Task: estimate the r2SCAN+rVV10 result for PtS6V2 (C2/m).
Answer: abs. cross section per particle volume (small sphere in water, 400–700 nm) 8.9 μm²/μm³ and abs. cross section per particle volume (small sphere in water, 700–1350 nm) 4.2 μm²/μm³

Q: What does r2SCAN shifted to the HSE06 gap give for RbCl2F7 (P-1)?
A: The refractive index in the long-wavelength limit is 1.65, the ion-clamped dielectric constant is 2.72, the n at 589 nm is 1.68, the optical anisotropy Δn in the long-wavelength limit is 0.312, the birefringence (λ = 589 nm) is 0.340 and the constringence is 31.

Task: estimate the DFT-r2SCAN result for AgAs2Pr (Pnma).
Answer: absorptive part of the interband relative permittivity at 0.5 eV 7.7, absorptive part of the interband relative permittivity at 0.75 eV 12, absorptive part of the interband relative permittivity at 1 eV 10, absorptive part of the interband relative permittivity at 1.25 eV 14, absorptive part of the interband relative permittivity at 1.5 eV 17 and absorptive part of the interband relative permittivity at 2 eV 16

Task: estimate the DFT-HSE06 result for Ba2HO6Ru (Cm).
Answer: calculated band gap 1.41 eV

Task: estimate the DFT-r2SCAN result for SrPdAl (Pbcm).
Answer: shear modulus 24.8 GPa, elastic modulus (E) 64.7 GPa, Poisson ratio 0.31, volumetric mass density 5.30 g/cm3, bulk modulus (K) 52.9 GPa and universal elastic anisotropy (AU) 1.6

Q: What does r2SCAN+rVV10 give for PaHICl (R3m)?
A: The average Bader charge of Pa is 1.92 e, the average Bader charge of H is -0.62 e, the average Bader charge of I is -0.56 e and the average Bader charge of Cl is -0.73 e.

Q: What does DFT-r2SCAN give for Cu2Ga2Zn7 (C2/m)?
A: The ε1 at 633 nm is -25 and the imaginary dielectric function ε2(633 nm) is 34.

Q: What does DFT-r2SCAN give for CoHfRuSc (F-43m)?
A: The ε1 at 633 nm is 8.8 and the imaginary dielectric function ε2(633 nm) is 17.

Q: What does DFT-r2SCAN give for Al5Fe4W (P4/mmm)?
A: The shear modulus is 72.5 GPa, the elastic modulus (E) is 188 GPa, the Poisson ratio is 0.29, the volumetric mass density is 6.78 g/cm3, the bulk modulus (K) is 150 GPa and the universal elastic anisotropy (AU) is 4.5.

Q: What does DFT-r2SCAN give for CaMgGa (Pmmn)?
A: The calculated band gap is 0.00 eV.

Q: What does DFT-r2SCAN give for HN3Th2 (P3m1)?
A: The calculated minimum direct energy gap is 1.90 eV and the calculated band gap including spin-orbit coupling is 1.68 eV.

Q: What does r2SCAN+rVV10 give for Br2ClRb3 (Immm)?
A: The m*_DOS (electrons) is 0.39 m₀, the NC (300 K) is 6.2e+18 cm^-3, the energy offset of the second conduction band from the first is 1.82 eV, the hole effective mass mh* is 3.6 m₀, the density-of-states mass md* for holes is 5.9 m₀ and the effective DOS Nv (T = 300 K) is 3.6e+20 cm^-3.